Simulation summary

amorphous Al2O3 with 7.2 OH per nm², reaction [C2H3O2]* + Ru(tmm)(CO)3 → [C2H3O2]Ru(tmm)(CO)2* + CO (Ru(tmm)(CO)3 = tricarbonyl(trimethylenemethane)ruthenium) at a full inhibitor layer of acetic acid (bound by AcOH + OH* → C2H3O2* + H2O; 5.4 per nm²), 1.11 nm² cell, gas at 10 Pa; transition-state theory on r2SCAN+rVV10 (remark: not checked against measurements; an unconfirmed saddle; one patch of a glass that a learned potential made; the reference layer relaxed to a lower form; the slab has a lower form; with estimated vibrations); Arrhenius activation energy for reaction from the adsorbed state (250 °C) 1.69 eV; log10 of the pre-exponential factor for the reaction from the adsorbed state in s⁻¹ at 250 °C 12.0; log10(k/s⁻¹) from the adsorbed state at 250 °C -4.3; log10 of the backward rate constant (s⁻¹) at 250 °C 6.2; log10 of the fraction of impinging molecules that react at 250 °C -17.6
Ir (Fm-3m), free-standing 1.09 nm thick (110) film, 8 atomic layers, with 9.5 H atoms/nm² adsorbed in an ordered layer on the top face; RPBE on rescaled r2SCAN geometries (remark: not checked against measurements); E_ads per H atom (vs. ½ H2, negative = exothermic, ZPE excluded) -0.47 eV
gaseous Bi(OH)⁻, doublet, anion of: hydroxobismuth; ωB97X-D3(BJ); harmonic frequency 1 of 3 (lowest to highest) 468 cm-1; harmonic frequency 2 of 3 (lowest to highest) 819 cm-1; harmonic frequency 3 of 3 (lowest to highest) 3902 cm-1
S on the Ru sublattice at the Σ9 (221)[1-10] symmetric tilt GB of CsCl-ordered RuAl, areal solute density 1/0.80 nm⁻²; r2SCAN meta-GGA (remark: not checked against measurements; the solute relaxes over 1 Å off that site); energy of the solute at its most stable segregation site minus that on a substitutional site in bulk RuAl -1.92 eV
unimolecular decomposition TiH2F⁻ → H⁻ + TiHF in vacuum; ωB97M-V//ωB97X-D3(BJ) (remark: not checked against measurements); fragmentation energy at 0 K 3.08 eV
saddle point for the gas-phase NbF5 + H2O2 → Nb(OOH)F4 + HF protonolysis reaction, reaction path with spin multiplicity 1; ωB97X-D3(BJ); Nb-F distance (breaking bond) 2.20 Å; Mayer bond order (MBO) of the Nb–F bond being broken 0.41; H-O distance (breaking bond) 1.31 Å; Mayer bond order (MBO) of the H–O bond being broken 0.35; forming Nb–O bond length 2.09 Å; Mayer bond order of the forming Nb-O bond 0.66
amorphous HfO2 with 6.7 OH per nm², reaction O-HfCl3* + H2O → O-HfCl2(OH)* + HCl (co-reactant's ligand exchange; following O-H* + HfCl4 → O-HfCl3* + HCl; the grafted Hf is bonded to one O and one OH of the surface), 1.19 nm² cell; transition-state theory on rev-vdW-DF2//r2SCAN+rVV10 (remark: r2SCAN+rVV10 missed its lab check on barriers; one patch of a glass that a learned potential made; the barrier may be largely the molecule's release from another site; the products lie above the transition state); log10 of the rate constant in s⁻¹ from the adsorbed state at 300 °C 5.5; log10 of the rate constant in s⁻¹ from the adsorbed state at 400 °C 6.5
second intermediate in the aqueous cleavage of the Si-H bond of Si(GeH3)3-H (a cluster model of SiGe) by OH⁻, 3 further explicit waters, etchant at 1 mol/L, associative path; at this point: with the bond broken and a new group on the center; B3LYP-D4/C-PCM; Si-H bond distance (bond to the leaving group) 3.439 Å; new Si–O bond length 1.658 Å; angle of the new bond relative to the bond to the leaving group 37 °
Mo(110) with a (2×1) overlayer of 0.5 ML O in threefold hollow sites, reaction aniline → C6H6N* + H* (by C-H scission, on the surface's metal atoms), 1.12 nm² surface unit cell; RPBE//r2SCAN+rVV10 (remark: not checked against measurements); reaction energy to the adsorbed products relative to the separated reactants (annealed surface) 0.56 eV
gaseous Y(OMe)3; PBE0-D3(BJ); μ 0.01 D; HOMO energy level -7.12 eV; calculated HOMO–LUMO gap 5.73 eV; zero-point vibrational energy (ZPVE) 321.5 kJ/mol; absolute entropy at 298 K (standard state) 493 J/(mol K); harmonic ν̃ of the most intense IR band 1194 cm-1
sulfur substituting for aluminum at the Σ3 (112)[1-10] symmetric tilt grain boundary in L1_2 Al3Sc, areal solute density 1/1.64 nm⁻²; r2SCAN meta-GGA (remark: not checked against measurements; the host has moments that may be an artifact; the cut leaves faces that lie above the crystal's plain ones); Δ(2γ_int) per solute atom in the Rice-Wang model, solute at its most stable site on either fracture surface (negative = embrittling) -1.69 eV; Δ(2γ_int), solute at its most stable site on either fracture surface -0.17 J m-2; surface segregation energy from a substitutional site in bulk Al3Sc, solute at its most stable site on either fracture surface (negative if bound) -3.22 eV
*MoO(NH2)Cl4 → *MoO(HCl)(NH)Cl3 on β-Mo2N(001) (Mo/N termination); r2SCAN+rVV10//rev-vdW-DF2 (remark: this method puts whole depositions too far uphill; may include the slab's own magnetism); reaction energy at infinite separation of the adsorbed species 1.29 eV